With TASK, we obtain for H-decorated O vacancy near the interface of amorphous La<sub>2</sub>O<sub>3</sub> on amorphous SiO<sub>2</sub> (1.6 Å into the amorphous SiO2 from interface 1) (remark: one site in one model; a metastable level in HSE06; the same calculation in HSE06 missed its lab check) a transition level above valence band of amorphous La2O3 (0/-1) of 2.65 eV.